* ZnBi2Se4 in R3m: HSE06+D3(BJ) calculated VBM–CBM gap 0.77 eV
* tetragonal TiCo2Al5 in No. 139: MACE-MPA-0 (machine-learned potential) single-crystal elastic constant C44 96.35 GPa, isotropic Poisson ratio (VRH) 0.224, polycrystalline longitudinal sound velocity 7.259 km s⁻¹, shear sound speed (polycrystalline) 4.330 km s⁻¹, elastic Debye temperature θD 595.3 K
* Cd3Zn3S2Se4 in Pm: PET-MAD-S 1.6 (machine-learned potential) (remark: without LO-TO splitting) highest optical phonon frequency at Γ 305 1/cm
* rhombohedral S, at a pressure of 1.5 GPa: HLE17 average electron effective mass 1.24 m_0
* orthorhombic inverse perovskite Sr3SiO, sheared by +6.75% between the [010] and [001] axes: DFT (PBEsol) (remark: doubtful: the gap is so narrow that the bands may be inverted) hole effective mass (harmonic mean over directions) 0.156 m_0
* cubic TiTcPdAl in No. 216: DFT (PBEsol) K0 202 GPa
* C6N12O16 in P21/c, at 3 GPa: DD-PBE0 calculated VBM–CBM gap 5.39 eV
* tetragonal SrCu6As2 in No. 123: PET-OMAD-S (machine-learned potential) E_form -0.27 eV per atom
* Pb2CuWO6 in C2/m: DFT (PBEsol) average volume per atom 12.6 Å3/atom
* hexagonal EuGe3 in No. 194: DFT (r2SCAN) average volume per atom 21.5 Å3/atom
* rhombohedral Mg2InSbO6 in No. 146: hybrid DFT (HSE06) lattice constant a 5.242 Å, unit-cell parameter c 14.10 Å, crystallographic density Dx 5.661 g/cm³, mean distance to the closest neighbouring atom 2.012 Å, min. In–1NN distance 2.101 Å, first-shell In bond distance (max.) 2.262 Å [measured: Mg2InSbO6 (rhombohedral Mg3TeO6 type, R-3): density = 5.43 g/cm³ (X-ray density)]
* hexagonal BaMgAu in No. 189, ε_[11-20] = +3%, uniaxial: DFT (PBEsol) ΔE vs. the undeformed cell 0.773 meV/atom, uniaxial stress σ (positive in tension) 0.251 GPa
* 1T-NbSe2: r2SCAN+D3(BJ) D(E) averaged from about 0.2 eV below to about 0.2 eV above EF 0.593 states/eV per atom, Fermi-surface average of vF 4.600 10⁵ m/s
* CuVO3 in Im-3, -3% biaxial strain in the (001) plane: DFT (PBEsol) D(E) averaged from about 0.4 eV below to about 0.4 eV above EF 0.473 states/eV per atom, ΔE vs. the undeformed cell 27.39 meV/atom, mean in-plane stress σ∥ (positive = tensile) -15.63 GPa
* orthorhombic HfSnS2Te2 in No. 74, (001) plane strained biaxially by -2.4%: DFT (PBEsol) D(E) averaged from about 0.4 eV below to about 0.4 eV above EF 0.321 states/eV per atom, ΔE vs. the undeformed cell 6.289 meV/atom, mean in-plane stress σ∥ (positive = tensile) -1.685 GPa
* perovskite BiInO3 in No. 33, +1.6% axial strain along [010] at fixed cross-section: DFT (r2SCAN) calculated Eg (direct) 3.518 eV
* monoclinic Co3Ag2Cu in No. 12, at the lattice parameters of Co3Pt2Cu: DFT (r2SCAN) magnetization M 0.90 Bohr magnetons per atom
* monoclinic C8H4N2 in No. 14: DFT (LDA) (remark: doubtful) average electron effective mass 2.89 m_0
* tetragonal FeCo3Ni3 in No. 107: PET-OMat-S (machine-learned potential) single-crystal elastic constant C44 123.3 GPa, isotropic Poisson ratio (VRH) 0.279, polycrystalline longitudinal sound velocity 5.698 km s⁻¹, shear sound speed (polycrystalline) 3.156 km s⁻¹, elastic Debye temperature θD 472.1 K
* rhombohedral Cd4SnTe5 in No. 166: r2SCAN+SOC D(E) averaged from about 0.2 eV below to about 0.2 eV above EF 0.149 states/eV per atom
* tetragonal Ti2RuNi2Pt5 in No. 123, at the lattice parameters of Ti2RuNi2Al5: DFT (PBEsol) D(E) averaged from about 0.2 eV below to about 0.2 eV above EF 1.381 states/eV per atom
* trigonal Al4TeSe2S in No. 156: SevenNet-l3i5+D3(BJ) (machine-learned potential) average volume per atom 26.0 Å3/atom
* monoclinic Pd2GeS6 in No. 12: r2SCAN+D3(BJ) hole effective mass (harmonic mean over directions) 1.113 m_0
* KYFeCl6 in P312: hybrid DFT (HSE06) maximum spin magnetic moment on a single atom 3.596 μB
* triclinic Mg2MnN3 in No. 2, ε_[001] = -3%, uniaxial: SOGGA11 magnetization M 0.00 Bohr magnetons per atom
* monoclinic SbGa3S4Te2 in No. 8: M08-HX calculated VBM–CBM gap 3.47 eV
* monoclinic RbCuAg2Se2 in No. 12: GW (G₀W₀@r2SCAN) calculated Eg (direct) 2.730 eV
* CoCu2Sn4 in C2/m: HSE12 average volume per atom 18.7 Å3/atom
* orthorhombic YTa3O9 in No. 62: DFT (r2SCAN) low-frequency dielectric constant 40.7
* triclinic C7H5Br2NO2 in No. 2, ε_[001] = +3%, uniaxial: SG4 calculated Eg (direct) 2.750 eV
* bromoform (CHBr3) in No. 173, at a pressure of 8 GPa: HSE06+D3 relative volume change -33.64 %
* orthorhombic Zn3SeTe2 in No. 21: DFT (PBEsol) arithmetic mean of the Voigt and Reuss shear moduli 30.44 GPa, Young's modulus E in the Hill approximation 78.30 GPa, isotropic Poisson ratio (VRH) 0.286, polycrystalline longitudinal sound velocity 4.022 km s⁻¹, shear sound speed (polycrystalline) 2.201 km s⁻¹